First-principles data

Calculations on Mg$_2$P$_2$Ru$_5$Si (#127) with DFT-r2SCAN yield an average QTAIM atomic volume of Mg of 5.5 Å³, an average QTAIM atomic volume of Ru of 18.2 Å³, an average QTAIM atomic volume of Si of 12.1 Å³ and an average QTAIM atomic volume of P of 12.7 Å³.